BeAg2SnTeS3 (No. 1) | r²SCAN | directionally averaged hole effective mass (harmonic mean): 0.330 m0 | mixing energy relative to BeAg2SnS4 and BeAg2SnTe4 in the I-4 structure: 21.73 meV/atom
Zn4SiGeO8 (No. 82) | DFT-LDA (remark: doubtful) | directionally averaged hole effective mass (harmonic mean): 2.928 m0
Mg2Nb2O7 (No. 12) | GGA-PBEsol | directionally averaged hole effective mass (harmonic mean): 1.539 m0 | isotropic shear modulus μ (Hill approximation): 33.16 GPa | Hill-averaged Young's modulus: 90.19 GPa | isotropic Poisson ratio (VRH): 0.360 | longitudinal acoustic velocity (polycrystalline average): 6.248 km s⁻¹
Ba2Sr2SO3 (I4/mmm) | SG4 (remark: doubtful) | directionally averaged hole effective mass (harmonic mean): 0.968 m0
SbSeO (C2) | r2SCAN+D3(BJ) | directionally averaged hole effective mass (harmonic mean): 0.658 m0 | isotropic shear modulus μ (Hill approximation): 12.95 GPa | Hill-averaged Young's modulus: 32.30 GPa | isotropic Poisson ratio (VRH): 0.247
SiBiTe3 (No. 162) | rev-vdW-DF2 | directionally averaged hole effective mass (harmonic mean): 0.328 m0
CsLiCdO2 (No. 2) | r²SCAN (remark: doubtful) | directionally averaged hole effective mass (harmonic mean): 2.627 m0
CaPb2SnS4 (No. 10) | mBEEF (remark: doubtful) | directionally averaged hole effective mass (harmonic mean): 0.103 m0
Mg2AgInSe4 (No. 121) | N12 | directionally averaged hole effective mass (harmonic mean): 0.375 m0 | isotropic shear modulus μ (Hill approximation): 15.58 GPa | Hill-averaged Young's modulus: 42.13 GPa | elastic stiffness c11: 60.83 GPa | elastic stiffness c12: 42.74 GPa | elastic stiffness c13: 41.08 GPa
BiSb5Se9 (No. 157) | N12 (remark: doubtful: the gap is so narrow that the bands may be inverted) | directionally averaged hole effective mass (harmonic mean): 0.675 m0
BeCdSnSiP4 (No. 82) | r²SCAN | directionally averaged hole effective mass (harmonic mean): 0.263 m0 | isotropic shear modulus μ (Hill approximation): 46.09 GPa | Hill-averaged Young's modulus: 116.0 GPa | elastic stiffness c11: 120.2 GPa | elastic stiffness c12: 56.50 GPa | elastic stiffness c13: 59.06 GPa
MgCdZnSe3 (No. 186) | r2SCAN+D3(BJ) | directionally averaged hole effective mass (harmonic mean): 0.517 m0
Al3AsSb2 (No. 119) | r2SCAN+rVV10 | directionally averaged hole effective mass (harmonic mean): 0.221 m0
InAt3 (C2/m) | r2SCAN+D3(BJ) | directionally averaged hole effective mass (harmonic mean): 0.959 m0
ordered Cd0.5Hg0.5S (No. 43) | GGA-PBEsol (remark: doubtful: the gap is so narrow that the bands may be inverted) | directionally averaged hole effective mass (harmonic mean): 0.082 m0
PbCd3Se4 (No. 121) | r²SCAN | directionally averaged hole effective mass (harmonic mean): 0.875 m0 | isotropic shear modulus μ (Hill approximation): 5.03 GPa | Hill-averaged Young's modulus: 14.56 GPa | elastic stiffness c11: 54.92 GPa | elastic stiffness c12: 42.63 GPa | elastic stiffness c13: 42.31 GPa
LiAgAl2Sn2Se8 (No. 44) | r²SCAN (remark: doubtful) | directionally averaged hole effective mass (harmonic mean): 0.856 m0
Mg6NiO8 (No. 225) | SCAN | directionally averaged hole effective mass (harmonic mean): 1.340 m0
MgTaVO6 (No. 8) | GGA-PBEsol (remark: doubtful: two programs disagree under PBEsol) | directionally averaged hole effective mass (harmonic mean): 2.114 m0
Sr2Ca2SbBiO (I4mm) | r²SCAN | directionally averaged hole effective mass (harmonic mean): 0.274 m0
ordered WS1.5Te0.5 (No. 10), two-dimensional (2D) nanosheet, number of layers: 1 | DFT-LDA (remark: doubtful) | directionally averaged hole effective mass (harmonic mean): 0.501 m0
Zn2Cd2SSe2Te (No. 38) | PBEsol+D3(BJ) | directionally averaged hole effective mass (harmonic mean): 0.153 m0
AuSbTe (No. 15) | vdW-DF2 | directionally averaged hole effective mass (harmonic mean): 0.212 m0
CsVCl6 (No. 12) | WC (remark: doubtful) | directionally averaged hole effective mass (harmonic mean): 3.106 m0